First-principles data

compound, symmetry, case, functional, remark, result
cubic copper (Cu), Fm3̄m, "P bound to a monovacancy, P in 12-fold Cu coordination", RPBE on rescaled r2SCAN geometries, not checked against measurements, "interstitial P–vacancy binding energy without zero-point correction (positive = attractive) 2.82 eV; E_b(P–vacancy) for interstitial P (positive = bound, incl. r²SCAN ZPE) 2.85 eV"
isolated neutral Si–Lu atom pair, -, "lowest-energy state found, with respect to the isolated atoms", scalar-relativistic Hartree-Fock, not checked against measurements, E_int at R = 1.2 Å 51.69 eV; E_int at R = 1.3 Å 34.06 eV; E_int at R = 1.4 Å 22.74 eV; E_int at R = 1.5 Å 15.36 eV; E_int at R = 1.6 Å 10.45 eV; E_int at R = 1.8 Å 4.759 eV
"F-terminated Si(100)-(2×1), one F per dimer atom", -, "etch step (*Ge)(*Si)SiF2 + F2(g) → (*Si)SiF3 + *GeF (F2 breaking the Si-Ge back bond; once the site has reacted with 1 F2; Ge in place of one of the site's Si neighbours), cell area 1.18 nm²", r2SCAN+rVV10, "a ligand bridges two atoms, which the equation doesn't show", new Si–F bond length in the product 1.62 Å; new Ge–F bond length in the product 1.89 Å
elementary step CH₃NCH* + O* → CH₃NC* + OH* on Mo(321), -, -, harmonic transition-state theory on rev-vdW-DF2, this method missed its lab check on barriers, "log10 of the forward rate constant in site⁻¹ s⁻¹ at 200 °C and unit coverages -0.1; log10 of the forward rate constant in site⁻¹ s⁻¹ at 300 °C and unit coverages 2.2; log10 of the forward rate constant in site⁻¹ s⁻¹ at 400 °C and unit coverages 3.8; log₁₀(k_−1/s⁻¹), reverse step, per site with θ = 1 for each reacting adsorbate, T = 300 °C 4.5"
gallium(III) nitride (GaN), -, "Ga_N, charge +1, spin 3/2, about C3v symmetry, nucleus: Ga with 4 Ga at 2.33 to 2.34 Å, part of the defect and with the most spin", r2SCAN on HSE06 geometries, -, C_Q(⁶⁹Ga) -0.51 MHz; atomic spin population (Voronoi partitioning) 1.051 electrons
α-cristobalite SiO2(101) with 4.9 single silanols per nm², -, "reaction Zr-O-H* + Hf(NMe2)4 → Zr-O-Hf(NMe2)3* + HNMe2 (next cycle's ligand exchange; following O-H* + ZrCl4 → O-ZrCl3* + HCl and then O-ZrCl3* + H2O → O-ZrCl2(OH)* + HCl and then O-ZrCl2(OH)* + H2O → O-ZrCl(OH)2* + HCl and then O-ZrCl(OH)2* + H2O → O-Zr(OH)3* + HCl; the grafted Zr is bonded to one O and one OH of the surface), 1.63 nm² cell", RPBE//r2SCAN+rVV10, not checked against measurements, "precursor-state adsorption energy before reaction (negative = bound) 0.23 eV; reaction energy after desorption of the gaseous product, relative to the separated reactants -0.33 eV; overall reaction energy at the best site found, separated reactants to separated products -0.53 eV; reaction energy ΔE, separated reactants → adsorbed products (before desorption) -0.70 eV; energy of desorption of the gaseous product 0.37 eV"
dissociation of adsorbed CH₃Cl into CH₃* and Cl* on Si-terminated TaSi₂(101̄2), -, -, harmonic transition-state theory on rev-vdW-DF2, this method missed its lab check on barriers; a structure isn't fully relaxed, "log10 of the forward rate coefficient in s⁻¹ at 200 °C 6.7; log10 of the forward rate coefficient in s⁻¹ at 300 °C 8.0; log10 of the forward rate coefficient in s⁻¹ at 400 °C 8.8; log₁₀(k_−1/s⁻¹), reverse step, per site with θ = 1 for each reacting adsorbate, T = 300 °C -7.4; log10 γ at 300 °C, γ = reaction probability per gas-surface collision -4.8"
reaction C2H5* → C2H4* + H* on Si-terminated ZrSi2(021) (axes c < a < b), -, -, harmonic transition-state theory on r2SCAN+rVV10//rev-vdW-DF2, the same calculation in rev-vdW-DF2 missed its lab check on barriers, "log10 of the forward rate coefficient in s⁻¹ at 200 °C -3.7; log10 of the forward rate coefficient in s⁻¹ at 300 °C -0.8; log10 of the forward rate coefficient in s⁻¹ at 400 °C 1.2; log₁₀(k_−1/s⁻¹), reverse step, per site with θ = 1 for each reacting adsorbate, T = 300 °C 0.6"
amorphous indium gallium zinc oxide (In:Ga:Zn = 3:1:1 in atomic ratio) with interstitial oxygen, -, "at a site where it rests at charge 0 as a peroxide ion, with O bonded to Zn at 2.01 Å, Zn at 2.01 Å, Zn at 2.09 Å, and O bonded to Zn at 1.95 Å, In at 2.42 Å, Zn at 2.46 Å", HSE06, "a learned potential made the glass; not checked against measurements, and a related check on crystals missed; a single hole may be bound too weakly; one site in one model", charge-state transition level (0/-) under the CBM 0.33 eV; charge-state transition level (-/2-) under the CBM 1.20 eV; charge-state transition level (0/-) referenced to the VBM 2.06 eV; charge-state transition level (-/2-) referenced to the VBM 1.18 eV
amorphous In-Ga-Zn oxide (In:Ga:Zn = 1:3:6), -, "O atom (bonded to 1 Ga and 2 Zn; 2.96 Å from the defect) at an O vacancy (charge 0; the missing O was bonded to 2 Ga and 2 Zn; nearest metals Ga at 1.4 Å, Ga at 1.6 Å, Zn at 2.1 Å, Zn at 2.5 Å and Zn at 3.3 Å)", r²SCAN, not checked against measurements; a learned potential made the glass; with the core hole its sign may differ, "initial-state contribution to the O 1s binding energy shift from the average over O atoms in the defect-free film -0.48 eV; O 1s BE shift (initial state only, same atom, defective minus pristine) -0.23 eV"
O-site Cl dopant in a-InGaZnO₄, -, "original O-site coordination: 1 Ga + 3 Zn at 1.92, 1.94, 1.99 and 2.06 Å, respectively", HSE06, a learned potential made the glass; not checked against measurements; one site in one model, charge-state transition level (+/-) under the CBM -1.18 eV
Zn at the symmetric [11̄00] tilt grain boundary with (112̄1) boundary plane in hcp Ru, -, area per solute atom of 0.84 nm², r²SCAN, only its sign was checked against measurements; the host has moments that may be an artifact, "effect of solute on work of separation, per solute atom, Rice-Wang (positive = cohesion-enhancing, negative = embrittling), ground-state solute site on either fracture surface -1.23 eV; ΔW_sep (solute at its lowest-energy fracture-surface site) -0.24 J/m^2"